Simulation summary

When adsorbed MoOCl$_{4}$ on Mo(321) with preadsorbed Cl at 7.2 atoms/nm² (slab cell with a surface area of 1.11 nm²) is calculated with rev-vdW-DF2 (remark: this method missed its lab check on clean surfaces; an adsorbed state may be short-lived; it may split as it lands), the binding energy to the surface (negative if bound) is -2.91 eV and the adsorption energy relative to that on the clean surface (positive = destabilized) is 3.96 eV.

We ran r2SCAN+rVV10 on the RuAl(110)-supported Mn_4 cluster (bare support) (before reaction with the surface) (remark: this method missed its lab check; a larger cell may hold a lower, longer shape; the program warned about an electronic state; the slab's magnetism may be an artefact) and found that its heaped or upright minus flat-lying energy difference is 1.86 eV.

We ran HISS on W on Hf's site next to a vacancy of O in monoclinic HfO2 in P21/c (on the O site with 3 Hf neighbours at a mean 2.08 Å, net spin 1 μB at charge +3 and 2 μB at charge +2) (remark: the spin is unsure; the pair isn't bound at some charges; the host also self-traps holes; such values missed their lab check) and found that its emission linewidth at 0 K for hole capture by the +2 charge state is 0.56 eV.

We ran PBE0-D3(BJ)/SMD//B3LYP-D4 on GeH(OH)$_{2}$–SiH$_{3}$ + H2O (aqueous Ge–Si cleavage assisted by NH$_{3}$, SiGe cluster model) (3 extra explicit H2O, [etchant] = 1 M, associative pathway) (remark: this method missed its lab check; the change with temperature is unreliable; ωB97M-V's barriers for Ge and SiGe are far above those from measured etch rates) and found that its log10 of the Eyring rate constant per bond (s⁻¹) at 80 °C and 1 M etchant is -5.6.

When an In atom (bonded to 5 O and 1 H; to 6 O without the defect; 2.33 Å from the defect) at an O vacancy holding one H (charge +1; as H on metal; the missing O was bonded to 1 In, 2 Ga and 1 Zn; nearest metals Ga at 2.0 Å, Zn at 2.1 Å, In at 2.3 Å, Ga at 2.4 Å and Ga at 3.4 Å) in amorphous oxide with a metal composition of In:Ga:Zn = 2:3:1 is calculated with LAK on r2SCAN geometries (remark: such values missed their lab check, which had only other elements; a learned potential made the glass; includes a lasting rearrangement of the glass), the C_Q(¹¹⁵In) is 335 MHz.

We ran r2SCAN on Zn/Sn co-substituted wurtzite GaN with cation-site fractions of 25% Zn and 25% Sn (σ = 0, single SQS configuration, Ga$_{24}$Zn$_{12}$Sn$_{12}$N$_{48}$) (remark: not checked against measurements; the gap is narrow, which makes responses unsure) and found that its static dielectric constant perpendicular to c at fixed strain is 12.05 and its ε$_{zz}$ (static, z ∥ c) at constant strain is 13.40.

When an ordered monolayer of the phosphonic acid C4H11O3P (R-PO(OH)2 → RPO3H* + H*, R = butyl, H* on a surface anion) on bare β-Ga2O3(010) (2.91 molecules per nm², 2 per cell) is calculated with optB88-vdW on rev-vdW-DF2 geometries (remark: not checked against measurements; the uncoated surface has a lower, rebuilt form; protons moved, so the layer isn't quite the equation's product; includes a rearrangement of the surface), the reaction energy per molecule relative to the uncoated surface and gas-phase molecules (negative = favorable) is -4.28 eV.

We ran PBE0-D3(BJ)/SMD//B3LYP-D4 on the aqueous cleavage of the Si-N bond of Si(OH)3-NHSiH3 (a cluster model of silicon nitride) by water (6 further explicit waters, in pure water, associative path) (remark: this method missed its lab check; the change with temperature is unreliable; ωB97M-V's Si-N barriers are far below those from measured etch rates) and found that its log10 k (Eyring, per bond, k in s⁻¹, 80 °C, pure water) is 1.2 and its log10 k (Eyring, per bond, k in s⁻¹, 160 °C, pure water) is 1.5.

When the reaction of the F⁻ anion with Sn(OH)$_{3}$–OSn(OH)$_{3}$ (model compound for SnO$_{2}$) that cleaves the Sn–O linkage in water (6 additional explicit water molecules, 1 M etchant, pathway in which the metal first binds the incoming group) is calculated with ωB97M-V/C-PCM//B3LYP-D4 (remark: this method missed its lab check; no saddle was found, so a constrained structure stands in for it; includes the metal's uptake of water; the metal may hold too few waters; forms with a further bridge, which can be much lower, were left out), the ΔG$_{TS2}$ relative to the free reactants (Sn-O breaking, T = 25 °C) is -116.4 kJ mol⁻¹.

We ran PBEsol on Mo_Zr at the prismatic ⟨a⟩ edge dislocation in Zr in P6$_{3}$/mmc (Burgers vector b = 1/3⟨11-20⟩, dislocation line ∥ [0001], glide plane (1$\bar{1}$00), defect spacing along the line 10.2 Å) (remark: the same calculation in r2SCAN missed its lab check in other metals) and found that its binding energy to the dislocation (positive = attractive) is 1.01 eV.

When an O atom (bonded to 3 Al at 1.80 to 1.90 Å; 2.9 Å from the defect's centre; 4.5 Å into the amorphous Al2O3 from the interface) at an O vacancy (charge 0; 1.9 Å into the amorphous Al2O3 from the interface) in a stack of amorphous Al$_{2}$O$_{3}$ film on a β-Ga$_{2}$O$_{3}$($\bar{2}$01) substrate is calculated with HSE06 ΔSCF (remark: atoms' shifts narrowly missed their lab check; one small model of the interface; the glass has partly ordered), the O 1s core-level shift relative to the same atom in the defect-free structure is -0.26 eV.

When polar α-In$_{2}$Se$_{3}$-type monolayer In$_{2}$Te$_{3}$ covered with a monolayer of GaSe (commensurate 2×2/√3×√3 heterobilayer, twist angle 30°, strain applied to the polar layer, whose dipole points at GaSe on its 4-fold coordinated face) is calculated with r2SCAN+rVV10 (remark: not checked against measurements), the calculated energy band gap is 0.9 eV.